First-principles data

Formula & Space group & System & Method & Remark & Result \\
\hline
tungstenite (WS2) & P63/mmc, No. 194 & interstitial Cr (Cr_{i}) & HSE & - & shortest Cr–S separation, defect charge +2 2.43 Å; shortest Cr–S separation, defect charge +1 2.48 Å \\
reaction Ru(PhEt)(chd)(g) + 1/9 (CH3)3CNH2(g) → Ru(s) + 43/9 CH3CCH(g) + 1/9 HCN(g) & - & PhEt: ethylbenzene, chd: 1,3-cyclohexadiene & ωB97M-V with measured sublimation enthalpies & this method missed its lab check & enthalpy change of the reaction at 298 K 7.18 eV \\
a free-standing (001) film of 4 cation layers cut from polar orthorhombic (Pca21) ZrO2 & - & polar axis c, with 2 H2O taken up on each face per 27 Å² cell, faces named by its polarization as cut & r²SCAN+rVV10 & not checked against measurements; the film left that phase as it relaxed, and what it became depends on the search & mean Bader charge of the cations in cation layer 1 from the face the polarization points toward 2.70 e; mean Bader charge of the cations in cation layer 2 from the face the polarization points toward 2.68 e; mean Bader charge of the cations in cation layer 3 from the face the polarization points toward 2.68 e; mean Bader charge of the cations in cation layer 4 from the face the polarization points toward 2.70 e \\
hydroxylated m-HfO2(-111) with terminal and bridging OH coverages of 2.3 and 2.3 nm⁻² & - & surface O atom (bonded to Hf, and to Hf of the adsorbate; accepting an H bond from O; level with the adsorbate-free surface's top heavy atom) beside the adsorbed product of the step O-Hf(NEt2)3* + H2O → O-Hf(NEt2)2(OH)* + HNEt2 (earlier: Hf(NEt2)4 binds at O-H and loses NEt2 as HNEt2), at a coverage of 0.76/nm² & PBEsol ΔSCF on r²SCAN+rVV10 geometries & its lab check passed, but had no case like this; the product may have lower forms & O 1s XPS binding energy referred to the vacuum level of the surface before adsorption and calibrated to a single measured peak 535.10 eV; O 1s binding energy shift relative to the substrate peak -0.25 eV \\
gas-phase dissociative ionization e⁻ + GaMe2 → GaMe + CH3⁺ + 2 e⁻ & - & - & r²SCAN-D4//ωB97X-D3(BJ) & not checked against measurements & thermodynamic threshold energy at 0 K 11.57 eV \\
otherwise clean Si(001)-2×1 & - & reaction SiCl2* → SiCl* + Cl* (decomposition of an adsorbed fragment; the group's Cl moves to a surface Si atom that is bonded to its site) bridging neighbouring atoms of two dimers in one row (Si and Si), 2.36 nm² cell & r²SCAN+rVV10 & the saddle covers only part of the step & ZPVE correction to the activation barrier -0.02 eV \\
beta-Ga2O3 & - & substitutional Tc on the Ga site, Ga site surrounded by 6 O atoms averaging 2.00 Å away, m_tot(q = +2) = 2 μB, m_tot(q = +1) = 3 μB & HISS & such values missed their lab check & PL FWHM (0 K, electron capture, initial charge +2) 0.58 eV \\
first intermediate in the aqueous cleavage of the Si-O bond of Si(NH2)3-OSiH3 (a cluster model of silicon oxynitride) by HF & - & 3 further explicit waters, etchant at 1 mol/L, associative path; at this point: adduct & ωB97M-V/SMD//B3LYP-D4 & - & bond order (Wiberg) of the Si–O linkage to the departing fragment 0.64; net atomic charge of the silicon centre from intrinsic atomic orbitals 1.76 e; IAO charge on the leaving O -1.03 e \\